When a sulfur atom occupying a phosphorus lattice site (S_P) in zinc-blende indium phosphide (q = +1) is calculated with r²SCAN, the distance from S to In (the 4 nearest In) is 2.67 Å and the stretching force constant between S and In (the 4 nearest In) is 2.5 eV/Å².